crystal	space group	case	method	result
3R-WS2	R3m	sheet, 4 layers	PBE+D3(BJ)	average nearest-neighbor distance 2.408 Å; z$_{max}$ − z$_{min}$ of the atomic positions 21.31 Å; mean interlayer distance 6.054 Å
B20 NiSi	P213	(001) surface, 4.5 Å film	MACE-MPA-0 (machine-learned potential)	specific surface energy 1.18 J/m^2